Compound & Symmetry & Method & Remark & Result \\
\hline
Y2Ru2Ge & Immm & r²SCAN & - & formation energy -0.52 eV per atom \\
tetragonal LiTlI$_2$ & I4/mcm, No. 140 & DFT-LDA & - & formation energy -0.89 eV per atom \\
cubic BaCa & Pm-3m, No. 221 & GGA-PBEsol & - & mean linear thermal expansion at 300 K in the full quasi-harmonic approximation by PBEsol 21.6 10⁻⁶/K; share of the other modes' expansion at 300 K that stiffening modes cancel, by PBEsol 0.0 % \\
orthorhombic ZnAu$_2$O$_4$ & Fddd, No. 70 & r²SCAN & - & bulk modulus 100 GPa \\
triclinic Na$_3$(NH$_2$)$_2$Br & P-1, No. 2 & the Bethe-Salpeter equation (on r²SCAN's bands) & - & binding energy of the lowest singlet exciton by the Bethe-Salpeter equation 0.850 eV; height of the first bright exciton above the lowest singlet 0.000 meV; total oscillator strength of the first bright exciton 1.53 per nm³; best-polarised oscillator strength of the first bright exciton 4.6 per nm³; height of the lowest singlet exciton above the lowest triplet 315.1 meV \\
triclinic Li$_4$Sc$_2$Si$_2$O$_9$ & P1, No. 1 & r²SCAN & - & formation energy -2.94 eV per atom \\
tetragonal Ru$_2$PtBe & P4mm, No. 99 & GGA-PBEsol & - & density 13.69 g/cm³; states at Fermi level 0.55 per eV per atom \\
trigonal Al$_3$AsO$_6$ & P-3, No. 147 & r²SCAN+D4 & - & lowest optical vibration at Γ 102 cm⁻¹; highest vibration at Γ, with the longitudinal shift 874 cm⁻¹; least principal static permittivity 6.64 \\
tetragonal LiAgTe & P4/nmm, No. 129 & r²SCAN+rVV10 & - & volume 21.7 Å³ per atom \\
tetragonal SmAgTiO$_4$ & P-42$_1$m, No. 113 & r²SCAN & - & density 6.84 g/cm³; energy above competing phases 72 meV/atom \\
TmTl3 & P4/mmm & r²SCAN & 4f moments left out & magnetic moment 0.00 μB per atom \\
orthorhombic K$_3$Sm(BO$_3$)$_2$ & Pnma, No. 62 & r²SCAN & - & volume 14.9 Å³ per atom \\
aluminogermanate sodalite Na$_4$Al$_3$Ge$_3$O$_{12}$Cl & - & r²SCAN & without LO-TO splitting & highest zone-center phonon 949 cm⁻¹ \\
B2 YCd & Pm-3m, No. 221 & r²SCAN & - & formation energy -0.40 eV per atom \\
tetragonal SrPt$_2$Cd$_2$ & I4/mmm, No. 139 & r²SCAN & - & density 10.32 g/cm³; energy above competing phases 8 meV/atom; cohesive energy 3.71 eV/atom; states at Fermi level 0.37 per eV per atom \\
CrB-type YSi & Cmcm & r²SCAN & - & phonon-limited resistivity at 300 K along the best direction 11.60 μΩ cm; ratio of the highest to the lowest resistivity by direction 6.25; phonon-limited resistivity at 77 K by Ziman's formula in r2SCAN 2.67 μΩ cm; rise of the phonon-limited resistivity with temperature at 300 K in r2SCAN 0.39 % per K; Drude lifetime of the electrons at 300 K in r2SCAN 14.4 fs; plasma energy in r2SCAN 3.79 eV \\